Relaxed structures from a DFT study of a Ga vacancy near the interface of HfO2 on GaN(0001)

They can include metastable forms and reference structures, such as a clean host or a free molecule. Learned potentials proposed many of the starting structures, and made any amorphous part.

A periodic cell (Ga74H4Hf36N75O73, charge +3), relaxed in r2SCAN:
262
Lattice="11.4785 0 0 -0.4415 11.47 0 0.3635 -0.1144 23.3649" pbc="T T T"
N 6.722 0.411 0.083
N 8.938 2.593 0.072
N 5.782 3.362 0.08
N 2.569 3.965 0.092
N 10.97 4.719 0.135
N 4.898 6.371 0.139
N 10.256 7.869 0.093
N 0.995 10.253 0.122
N 0.559 1.582 0.169
N 1.846 7.028 0.151
N 7.001 8.63 0.201
N 3.666 0.98 0.34
N 8.011 5.628 0.256
N 4.17 9.339 0.251
N 9.324 10.923 0.317
Ga 0.558 8.432 0.642
Ga 4.367 4.549 0.68
Ga 1.256 5.242 0.739
Ga 8.816 9.074 0.668
Ga 2.801 10.6 0.711
Ga 8.482 0.842 0.769
Ga 10.723 2.904 0.779
Ga 7.547 3.779 0.761
Ga 9.834 6.101 0.788
Ga 5.857 10.081 0.812
Ga 5.392 1.616 0.851
Ga 2.237 2.198 0.859
Ga 6.642 6.853 0.914
Ga 3.57 7.598 0.864
Ga -0.35 11.387 0.959
N 8.469 0.754 2.749
N 4.44 4.539 2.699
N 1.345 5.272 2.719
N 0.499 8.392 2.727
N 8.868 9.136 2.707
N 2.731 10.682 2.736
N 5.378 1.523 2.797
N 2.26 2.242 2.812
N 10.67 2.991 2.771
N 7.574 3.804 2.751
N 9.771 6.084 2.764
N 6.684 6.846 2.836
N 5.846 9.973 2.788
N 3.589 7.606 2.868
N -0.388 11.415 2.874
Ga 1.77 7.042 3.245
Ga 4.933 6.27 3.339
Ga 10.177 7.877 3.294
Ga 4.077 9.459 3.301
Ga 0.988 10.175 3.333
Ga 6.719 0.271 3.411
Ga 3.608 0.99 3.384
Ga 0.497 1.75 3.439
Ga 8.902 2.525 3.39
Ga 5.8 3.313 3.371
Ga 2.692 4.035 3.372
Ga 11.074 4.779 3.379
Ga 8.023 5.566 3.413
Ga 7.129 8.654 3.389
Ga 9.299 10.906 3.39
N 5.797 3.296 5.341
N 2.7 4.051 5.338
N 4.924 6.314 5.35
N 1.794 7.059 5.297
N 4.045 9.418 5.336
N 6.699 0.221 5.369
N 3.595 0.979 5.354
N 0.49 1.751 5.396
N 8.895 2.511 5.367
N 11.082 4.809 5.355
N 8.006 5.581 5.386
N 10.186 7.866 5.352
N 7.125 8.63 5.374
N 0.954 10.167 5.37
N 9.319 10.905 5.365
Ga 3.585 7.61 5.452
Ga 0.488 8.37 5.546
Ga 5.372 1.499 5.949
Ga 11.511 -0.029 5.972
Ga 8.46 0.729 6.003
Ga 2.266 2.264 5.971
Ga 10.649 3.038 6.023
Ga 7.567 3.781 5.977
Ga 4.457 4.536 5.973
Ga 1.362 5.282 6.024
Ga 9.777 6.072 5.997
Ga 6.678 6.854 5.997
Ga 8.877 9.146 6.015
Ga 5.814 9.912 5.976
Ga 2.723 10.678 5.961
N 11.508 -0.033 7.939
N 5.386 1.465 7.898
N 2.268 2.256 7.923
N 7.569 3.766 7.935
N 4.471 4.536 7.924
N 1.374 5.271 7.94
N 5.772 9.887 7.944
N 2.707 10.656 7.926
N 8.47 0.696 7.963
N 10.65 3.061 7.998
N 9.774 6.091 7.977
N 6.64 6.858 7.976
N 8.873 9.142 7.992
N 3.237 7.47 8.216
N 2.11 7.341 8.313
Ga 3.628 1.059 8.547
Ga 5.802 3.231 8.549
Ga 6.71 0.224 8.605
Ga 0.505 1.802 8.602
Ga 8.892 2.487 8.593
Ga 2.695 4.059 8.584
Ga 7.984 5.524 8.594
Ga 11.143 4.865 8.683
Ga 5.035 6.146 8.724
Ga 7.062 8.648 8.677
Ga 4.082 9.629 8.737
Ga 1.003 10.509 8.71
Ga 9.332 10.92 8.691
Ga 9.835 7.76 8.83
N 6.683 0.174 10.536
N 3.625 0.958 10.451
N 8.876 2.454 10.544
N 5.785 3.236 10.464
N 2.752 4.002 10.509
N 7.963 5.561 10.526
N 0.912 10.162 10.525
N 0.543 1.727 10.555
N 4.852 6.333 10.604
N 7.099 8.659 10.608
N 4.013 9.375 10.597
N 9.354 10.908 10.637
N 11.096 4.823 10.675
N 10.144 7.852 10.665
Ga 2.349 2.226 11.149
Ga 10.653 2.997 11.095
Ga 7.529 3.745 11.066
Ga 8.417 0.664 11.219
Ga 5.377 1.471 11.18
Ga 4.492 4.479 11.221
Ga 1.466 5.224 11.25
Ga 6.673 6.871 11.197
N 1.728 7.071 11.16
Ga 0.437 8.412 11.215
Ga 2.699 10.694 11.161
Ga 11.535 -0.024 11.331
Ga 3.524 7.617 11.315
Ga 5.775 9.931 11.346
Ga 9.692 6.038 11.362
Ga 8.839 9.161 11.425
O 10.6 2.796 12.934
O 7.53 3.635 12.905
O 2.487 10.986 12.901
O 5.341 1.259 12.96
O 2.498 2.284 13.006
O 4.867 4.228 13.007
O 2.167 5.146 13.044
O 6.428 6.875 13.001
H 8.83 9.22 12.963
O 8.3 0.619 13.117
O 9.165 6.207 13.085
O 0.524 8.699 13.07
O 0.305 0.099 13.155
O 3.464 7.927 13.18
O 5.657 9.932 13.167
Hf 1.571 7.042 13.781
Hf 8.833 2.466 13.949
Hf 0.722 1.956 14.017
Hf 6.566 5.086 14.124
Hf 3.904 0.824 14.195
Hf 5.196 8.027 14.266
Hf 1.221 10.174 14.396
Hf 3.473 4.404 14.482
O 11.451 5.982 14.613
O 4.793 6.052 14.675
Hf 6.899 11.1 14.701
Hf 9.461 6.226 15.031
O 6.879 9.021 14.98
O 8.83 4.151 15.05
O 1.866 0.81 15.186
O 1.528 3.412 15.22
O 3.09 10.468 15.201
O 10.454 1.907 15.394
O 2.432 5.988 15.403
O 1.453 8.284 15.449
O 4 2.514 15.485
O 5.572 0.409 15.559
O 7.759 1.712 15.551
O 7.454 6.374 15.604
O 5.997 4.108 15.779
O 11.318 10.182 15.834
O 8.576 10.749 15.897
O 9.719 7.955 16.238
O 4.322 8.405 16.152
Hf 0.722 4.977 16.281
Hf 10.724 0.211 16.698
Hf 6.003 2.236 16.721
Hf 7.864 8.846 16.678
O 10.008 5.268 16.807
Hf 9.358 3.173 16.923
Hf 4.209 10.416 16.87
Hf 2.981 7.16 17.004
Hf 2.529 2.234 17.055
O 6.272 10.203 17.114
Hf 0.021 8.614 17.186
O 2.492 4.386 17.29
O 4.662 5.903 17.328
Hf 6.684 5.499 17.425
O 0.729 6.603 17.504
O 0.848 1.242 17.571
O 7.526 3.478 17.588
O 11.413 3.675 17.631
O 3.549 0.526 17.733
O 6.896 7.537 17.936
O 2.073 8.928 17.861
O 9.802 1.48 18.052
O 4.428 2.832 18.126
O 10.659 10.234 18.21
O 6.13 0.929 18.361
O 8.233 9.584 18.672
Hf 3.835 4.742 18.785
Hf 10.438 5.637 18.823
O 8.456 5.83 18.763
O 4.459 9.858 18.858
O 3.055 6.734 19.095
O 10.468 7.672 19.12
Hf 11.518 2.301 19.189
O 5.875 4.862 19.248
Hf 6.418 10.583 19.152
O 2.107 2.845 19.313
Hf 4.347 1.119 19.634
O 10.047 3.752 19.613
Hf 7.956 7.592 19.715
Hf 2.877 8.96 19.712
Hf 9.668 10.503 19.959
O 11.433 0.591 20.308
O 8.384 0.191 20.427
O 6.479 8.941 20.441
O 2.386 10.754 20.364
O 5.55 2.506 20.704
O 5.74 0.055 20.754
O 1.291 5.189 20.777
O 3.877 4.726 20.943
O 1.373 7.96 20.86
O 9.06 8.763 21.011
Hf 6.153 4.404 21.14
O 10.026 5.93 21.051
O 4.017 7.96 21.135
O 6.9 6.467 21.175
O 2.941 1.525 21.305
O 11.656 2.881 21.282
O 7.932 3.434 21.264
Hf 10.859 7.842 21.265
O 11.178 9.887 21.259
Hf 2.125 3.383 21.384
Hf 2.636 6.465 21.382
Hf 7.109 1.346 21.491
Hf 1.447 -0.025 21.593
Hf 9.972 3.959 21.636
Hf 5.806 8.025 22.019
H 8.266 5.747 22.628
H 3.99 0.986 22.686
H 9.798 10.821 22.67

A periodic cell (Ga74H4Hf36N75O73, charge +1, net moment 4 μB), relaxed in r2SCAN:
262
Lattice="11.4785 0 0 -0.4415 11.47 0 0.3635 -0.1144 23.3649" pbc="T T T"
N 6.706 0.403 0.09
N 8.929 2.584 0.075
N 5.769 3.348 0.086
N 2.556 3.96 0.105
N 10.963 4.715 0.149
N 4.888 6.359 0.117
N 1.827 7.015 0.131
N 10.241 7.863 0.096
N 0.985 10.24 0.12
N 0.549 1.568 0.178
N 6.988 8.622 0.212
N 4.156 9.33 0.228
N 7.998 5.622 0.268
N 9.314 10.912 0.329
N 3.655 0.961 0.36
Ga 4.36 4.544 0.695
Ga 0.545 8.418 0.68
Ga 8.804 9.063 0.705
Ga 2.786 10.579 0.747
Ga 8.469 0.83 0.779
Ga 10.715 2.894 0.792
Ga 7.535 3.771 0.771
Ga 1.25 5.248 0.771
Ga 9.822 6.1 0.81
Ga 5.832 10.066 0.833
Ga 5.379 1.603 0.871
Ga 2.228 2.186 0.871
Ga 6.62 6.846 0.931
Ga 3.549 7.586 0.865
Ga -0.354 11.369 0.979
N 4.431 4.548 2.71
N 0.496 8.376 2.711
N 8.865 9.12 2.722
N 8.452 0.744 2.755
N 5.362 1.519 2.81
N 2.251 2.233 2.819
N 10.659 2.982 2.776
N 7.56 3.798 2.755
N 1.341 5.293 2.752
N 9.758 6.086 2.773
N 6.655 6.838 2.848
N 3.564 7.598 2.823
N 5.815 9.957 2.803
N 2.715 10.652 2.759
N -0.393 11.398 2.883
Ga 1.773 7.075 3.346
Ga 6.698 0.257 3.425
Ga 3.592 0.964 3.399
Ga 0.486 1.734 3.45
Ga 8.887 2.516 3.401
Ga 5.784 3.313 3.386
Ga 2.683 4.03 3.376
Ga 11.059 4.778 3.382
Ga 8.007 5.567 3.422
Ga 4.884 6.299 3.385
Ga 10.199 7.876 3.36
Ga 7.119 8.648 3.404
Ga 4.047 9.409 3.362
Ga 0.966 10.131 3.401
Ga 9.291 10.895 3.404
N 2.694 4.037 5.341
N 6.681 0.217 5.376
N 3.583 0.966 5.362
N 0.479 1.746 5.4
N 8.878 2.506 5.372
N 5.784 3.293 5.352
N 11.062 4.798 5.352
N 7.995 5.574 5.384
N 4.903 6.323 5.37
N 1.793 7.083 5.369
N 10.191 7.863 5.353
N 7.114 8.629 5.374
N 4.027 9.389 5.368
N 0.936 10.147 5.374
N 9.306 10.905 5.368
Ga 3.572 7.601 5.807
Ga 0.465 8.373 5.922
Ga 8.444 0.719 6.012
Ga 5.354 1.494 5.967
Ga 2.256 2.248 5.98
Ga 10.635 3.025 6.027
Ga 7.555 3.782 5.992
Ga 4.449 4.541 5.986
Ga 1.352 5.288 5.962
Ga 9.763 6.079 6.009
Ga 6.672 6.854 6.005
Ga 8.874 9.135 6.025
Ga 5.799 9.903 5.999
Ga 2.697 10.661 5.993
Ga 11.068 11.427 5.991
N 11.503 -0.024 7.949
N 5.361 1.482 7.911
N 2.265 2.229 7.931
N 7.555 3.778 7.947
N 4.452 4.584 7.936
N 1.28 5.028 7.883
N 2.697 10.63 7.946
N 8.44 0.693 7.967
N 10.632 3.024 8.003
N 9.755 6.086 7.982
N 6.656 6.863 7.969
N 0.486 8.388 7.962
N 8.887 9.133 7.988
N 5.772 9.885 7.953
N 1.594 7.796 8.339
Ga 6.67 0.21 8.603
Ga 3.609 0.98 8.552
Ga 0.501 1.747 8.608
Ga 8.857 2.475 8.593
Ga 5.783 3.26 8.551
Ga 2.732 3.999 8.601
Ga 7.977 5.562 8.597
Ga 4.923 6.322 8.642
Ga 0.919 10.262 8.627
Ga 11.029 4.819 8.7
Ga 10.12 7.835 8.712
Ga 7.108 8.648 8.652
Ga 4.036 9.443 8.661
Ga 9.327 10.913 8.666
N 6.661 0.174 10.537
N 3.613 0.963 10.464
N 5.767 3.239 10.467
N 2.732 4.006 10.517
N 7.935 5.565 10.532
N 0.887 10.164 10.527
N 0.531 1.736 10.569
N 8.855 2.454 10.551
N 4.809 6.351 10.576
N 10.138 7.856 10.634
N 7.078 8.661 10.59
N 3.977 9.358 10.571
N 9.342 10.913 10.623
N 11.061 4.82 10.677
Ga 2.338 2.222 11.149
Ga 10.634 2.99 11.095
Ga 7.511 3.755 11.06
Ga 2.659 10.684 11.121
Ga 8.403 0.65 11.197
Ga 5.361 1.47 11.179
Ga 4.484 4.505 11.185
Ga 6.632 6.88 11.159
Ga 0.401 8.431 11.236
Ga 11.538 -0.036 11.306
Ga 1.43 5.214 11.254
Ga 9.66 6.084 11.332
N 1.674 7.06 11.329
Ga 3.478 7.621 11.294
Ga 5.74 9.916 11.305
Ga 8.832 9.144 11.376
O 10.593 2.805 12.942
O 7.512 3.64 12.908
H 8.807 9.227 12.92
O 2.493 10.977 12.891
O 5.351 1.266 12.97
O 2.5 2.285 13.017
O 4.846 4.243 12.985
O 6.406 6.884 12.981
O 8.298 0.621 13.105
O 2.123 5.101 13.059
O 9.161 6.203 13.082
O 0.49 8.708 13.107
O 5.652 9.93 13.144
O 0.304 0.106 13.15
O 3.45 7.939 13.19
Hf 1.561 7.038 13.757
Hf 8.819 2.472 13.934
Hf 0.713 1.947 14.009
Hf 6.537 5.1 14.102
Hf 3.896 0.817 14.178
Hf 5.183 8.031 14.244
Hf 1.216 10.174 14.389
Hf 3.447 4.393 14.455
O 11.441 5.985 14.628
O 4.772 6.053 14.665
Hf 6.882 11.103 14.658
O 8.856 4.144 15.05
Hf 9.45 6.223 15.02
O 6.857 9.034 14.983
O 1.861 0.809 15.186
O 1.514 3.398 15.245
O 3.086 10.469 15.204
O 10.445 1.898 15.395
O 2.42 5.972 15.404
O 7.744 1.716 15.532
O 3.996 2.513 15.481
O 1.453 8.28 15.46
O 5.569 0.402 15.554
O 7.439 6.365 15.589
O 6.003 4.107 15.767
O 11.311 10.185 15.833
O 8.556 10.759 15.889
O 9.701 7.961 16.233
O 4.319 8.409 16.151
Hf 0.709 4.98 16.288
Hf 10.711 0.211 16.694
Hf 5.993 2.238 16.702
Hf 7.851 8.868 16.674
O 9.988 5.272 16.82
Hf 9.356 3.174 16.915
Hf 4.203 10.421 16.871
Hf 2.517 2.238 17.047
Hf 2.969 7.173 16.98
O 6.255 10.195 17.139
Hf 0.006 8.612 17.176
O 2.461 4.384 17.323
O 4.657 5.895 17.313
Hf 6.678 5.493 17.416
O 0.706 6.605 17.513
O 0.834 1.243 17.566
O 7.522 3.476 17.582
O 11.395 3.677 17.643
O 3.54 0.532 17.73
O 6.902 7.532 17.923
O 2.053 8.933 17.86
O 9.795 1.477 18.055
O 4.426 2.849 18.116
O 10.642 10.231 18.212
O 6.11 0.932 18.354
O 8.215 9.597 18.679
Hf 3.826 4.763 18.783
Hf 10.423 5.63 18.837
O 8.44 5.817 18.784
O 4.438 9.858 18.863
O 3.054 6.748 19.07
O 10.42 7.665 19.127
Hf 11.516 2.294 19.195
O 5.869 4.878 19.25
Hf 6.394 10.589 19.168
O 2.124 2.78 19.319
Hf 4.328 1.157 19.623
O 10.044 3.74 19.634
Hf 7.947 7.596 19.708
Hf 2.86 8.954 19.708
Hf 9.65 10.507 19.963
O 11.412 0.593 20.32
O 8.363 0.199 20.44
O 6.458 8.939 20.443
O 2.353 10.74 20.367
O 5.54 2.526 20.697
O 1.316 5.159 20.724
O 5.714 0.076 20.754
O 1.345 7.938 20.843
O 3.88 4.73 20.948
O 9.04 8.769 21.016
Hf 6.142 4.428 21.146
O 10.042 5.919 21.067
O 4.002 7.941 21.126
O 6.902 6.473 21.174
O 2.942 1.512 21.33
O 11.664 2.883 21.293
O 7.919 3.444 21.277
Hf 10.836 7.847 21.285
O 11.161 9.887 21.259
Hf 2.133 3.372 21.397
Hf 2.616 6.462 21.39
Hf 7.086 1.358 21.506
Hf 1.436 -0.034 21.613
Hf 9.969 3.95 21.655
Hf 5.789 8.025 22.032
H 8.254 5.746 22.641
H 3.982 0.953 22.706
H 9.786 10.801 22.682

A periodic cell (Ga74H4Hf36N75O73, net moment 3 μB), relaxed in r2SCAN:
262
Lattice="11.4785 0 0 -0.4415 11.47 0 0.3635 -0.1144 23.3649" pbc="T T T"
N 6.716 0.42 0.082
N 8.94 2.606 0.079
N 5.78 3.374 0.085
N 2.567 3.979 0.102
N 10.969 4.737 0.143
N 4.9 6.374 0.102
N 1.837 7.032 0.121
N 10.247 7.877 0.083
N 0.995 10.266 0.099
N 0.563 1.606 0.167
N 7 8.635 0.205
N 4.17 9.349 0.192
N 3.666 0.988 0.345
N 8.011 5.642 0.273
N 9.317 10.93 0.313
Ga 4.37 4.566 0.705
Ga 0.553 8.44 0.667
Ga 8.815 9.079 0.708
Ga 2.805 10.601 0.731
Ga 8.476 0.851 0.782
Ga 10.724 2.924 0.803
Ga 7.546 3.793 0.78
Ga 1.257 5.265 0.772
Ga 9.835 6.12 0.823
Ga 5.84 10.077 0.832
Ga 5.391 1.625 0.866
Ga 2.241 2.208 0.878
Ga 6.629 6.861 0.938
Ga 3.562 7.608 0.853
Ga -0.351 11.401 0.953
N 4.442 4.568 2.713
N 1.351 5.314 2.742
N 0.504 8.407 2.672
N 8.876 9.137 2.721
N 2.74 10.672 2.728
N 8.458 0.768 2.754
N 5.375 1.537 2.803
N 2.263 2.256 2.822
N 10.671 3.017 2.787
N 7.576 3.822 2.762
N 9.778 6.114 2.788
N 6.664 6.853 2.849
N 3.582 7.617 2.789
N 5.821 9.97 2.796
N 11.081 11.434 2.851
Ga 1.788 7.113 3.326
Ga 6.704 0.266 3.428
Ga 3.603 0.978 3.398
Ga 8.9 2.538 3.412
Ga 5.797 3.331 3.388
Ga 2.693 4.058 3.382
Ga 11.082 4.812 3.408
Ga 8.023 5.594 3.439
Ga 4.886 6.327 3.409
Ga 10.227 7.91 3.377
Ga 7.127 8.663 3.411
Ga 4.049 9.413 3.382
Ga 0.976 10.167 3.352
Ga 9.297 10.914 3.401
Ga 0.494 1.756 3.45
N 5.809 3.296 5.348
N 1.793 7.124 5.281
N 0.946 10.233 5.288
N 6.687 0.217 5.377
N 3.593 0.984 5.36
N 0.483 1.776 5.398
N 8.903 2.527 5.384
N 2.702 4.064 5.355
N 11.1 4.842 5.397
N 8.022 5.602 5.402
N 4.901 6.336 5.367
N 10.231 7.913 5.372
N 7.118 8.637 5.375
N 4.018 9.377 5.362
N 9.304 10.923 5.36
Ga 1.398 5.369 5.947
Ga 3.538 7.587 5.928
Ga 11.511 -0.023 5.972
Ga 8.447 0.733 6.016
Ga 5.363 1.497 5.966
Ga 2.263 2.268 5.974
Ga 10.661 3.064 6.042
Ga 7.576 3.804 5.998
Ga 4.477 4.549 5.986
Ga 9.793 6.14 6.037
Ga 6.662 6.861 6.014
Ga 0.54 8.46 5.965
Ga 8.878 9.15 6.037
Ga 5.778 9.895 6.003
Ga 2.694 10.664 5.977
N 11.479 -0.029 7.932
N 5.347 1.442 7.906
N 2.258 2.278 7.926
N 7.583 3.785 7.949
N 4.511 4.497 7.927
N 3.323 7.351 7.946
N 2.619 10.597 7.932
N 8.426 0.715 7.971
N 10.71 3.118 8.02
N 1.59 5.565 7.973
N 9.792 6.159 8.011
N 6.604 6.843 7.982
N 8.813 9.149 7.996
N 5.677 9.828 7.957
N 1.977 6.937 8.267
Ga 3.574 0.951 8.53
Ga 5.812 3.212 8.544
Ga 6.637 0.157 8.586
Ga 0.514 1.745 8.598
Ga 8.901 2.506 8.582
Ga 2.77 4.038 8.582
Ga 7.985 5.585 8.595
Ga 4.855 6.252 8.637
Ga 3.894 9.299 8.611
Ga 0.822 10.109 8.55
Ga 11.143 4.955 8.696
Ga 7.048 8.632 8.653
Ga 9.299 10.912 8.659
Ga 10.126 7.935 8.81
N 3.6 0.935 10.443
N 6.653 0.148 10.524
N 8.868 2.449 10.54
N 5.77 3.208 10.465
N 2.732 3.993 10.506
N 7.924 5.547 10.532
N 3.945 9.323 10.55
N 0.867 10.118 10.486
N 0.529 1.716 10.557
N 4.8 6.314 10.588
N 7.045 8.645 10.595
N 9.323 10.897 10.622
N 11.082 4.829 10.679
N 10.06 7.839 10.759
Ga 7.51 3.735 11.046
Ga 2.337 2.202 11.121
Ga 10.646 2.991 11.071
Ga 6.607 6.858 11.145
Ga 2.639 10.65 11.083
Ga 8.392 0.645 11.175
Ga 5.351 1.44 11.153
Ga 4.494 4.48 11.19
Ga 0.366 8.4 11.227
Ga 1.446 5.199 11.275
N 1.663 7.047 11.349
Ga 3.474 7.596 11.295
Ga 5.697 9.894 11.28
Ga 11.086 11.407 11.274
Ga 9.63 6.055 11.364
Ga 8.772 9.15 11.421
O 5.348 1.245 12.95
O 10.602 2.809 12.927
O 7.516 3.617 12.899
O 2.489 10.949 12.865
O 2.503 2.252 12.991
O 4.87 4.233 12.993
O 6.404 6.882 12.978
H 8.697 9.303 12.962
O 0.305 0.091 13.126
O 8.293 0.624 13.091
O 2.16 5.089 13.068
O 9.08 6.113 13.115
O 0.488 8.695 13.107
O 5.643 9.919 13.133
O 3.448 7.926 13.197
Hf 1.57 7.029 13.747
Hf 8.83 2.463 13.919
Hf 0.723 1.934 13.981
Hf 3.893 0.797 14.149
Hf 6.578 5.103 14.085
Hf 5.185 8.027 14.234
Hf 1.215 10.161 14.37
Hf 3.493 4.398 14.474
O 11.439 5.969 14.609
Hf 6.885 11.089 14.63
O 4.795 6.051 14.67
Hf 9.453 6.208 15.034
O 6.854 9.026 14.979
O 8.841 4.127 15.054
O 1.857 0.797 15.173
O 1.524 3.381 15.226
O 3.086 10.458 15.191
O 10.449 1.887 15.381
O 2.426 5.968 15.4
O 5.575 0.384 15.536
O 7.747 1.706 15.524
O 4.006 2.489 15.47
O 1.451 8.27 15.46
O 7.448 6.362 15.604
O 5.999 4.1 15.747
O 11.309 10.175 15.818
O 8.558 10.748 15.878
O 9.703 7.953 16.232
O 4.319 8.402 16.152
Hf 0.718 4.961 16.267
Hf 10.715 0.204 16.677
Hf 5.996 2.227 16.677
Hf 7.848 8.857 16.668
O 9.992 5.254 16.813
Hf 9.351 3.159 16.908
Hf 4.208 10.414 16.858
Hf 2.519 2.223 17.026
Hf 2.969 7.164 16.977
O 6.258 10.183 17.136
Hf 0.013 8.604 17.165
O 2.474 4.364 17.295
O 4.653 5.879 17.31
Hf 6.671 5.485 17.413
O 0.706 6.586 17.499
O 0.841 1.233 17.562
O 7.516 3.47 17.573
O 11.401 3.659 17.62
O 3.543 0.521 17.722
O 6.897 7.527 17.926
O 2.053 8.92 17.861
O 9.797 1.465 18.044
O 4.425 2.834 18.11
O 10.652 10.226 18.198
O 6.118 0.925 18.339
O 8.224 9.59 18.668
Hf 3.821 4.742 18.783
Hf 10.428 5.631 18.822
O 8.445 5.817 18.766
O 4.444 9.855 18.854
O 3.05 6.73 19.062
O 10.439 7.664 19.115
Hf 11.522 2.297 19.186
O 5.864 4.869 19.25
Hf 6.403 10.58 19.158
O 2.108 2.818 19.318
Hf 4.346 1.146 19.611
O 10.051 3.746 19.62
Hf 7.953 7.589 19.705
Hf 2.869 8.941 19.703
Hf 9.664 10.503 19.948
O 11.424 0.591 20.307
O 8.375 0.195 20.43
O 6.469 8.936 20.436
O 2.372 10.732 20.36
O 5.729 0.07 20.742
O 5.551 2.519 20.695
O 1.311 5.164 20.756
O 1.361 7.935 20.842
O 3.879 4.718 20.943
O 9.053 8.768 21.002
O 10.036 5.926 21.051
O 4.019 7.928 21.108
Hf 6.144 4.426 21.152
O 6.913 6.468 21.166
O 11.177 9.884 21.239
O 2.946 1.515 21.301
O 11.652 2.882 21.285
O 7.927 3.443 21.269
Hf 10.849 7.845 21.279
Hf 2.121 3.37 21.409
Hf 2.631 6.457 21.399
Hf 7.1 1.354 21.497
Hf 1.453 -0.039 21.598
Hf 9.973 3.959 21.651
Hf 5.799 8.03 22.034
H 8.271 5.764 22.646
H 3.989 0.989 22.692
H 9.769 10.819 22.665
